{"compound": "an In vacancy near the interface of HfO2 on In-terminated InAs(001)", "system": "6.7 Å into the InAs from interface 2, the lower cation-terminated (001) face of InAs against HfO2, at a site bonded to 4 As", "method": "TASK", "remark": "one site in one model; a metastable level in HSE06; the same calculation in HSE06 missed its lab check", "energy of the -2/-3 transition level relative to the valence-band edge of InAs [eV]": 0.52}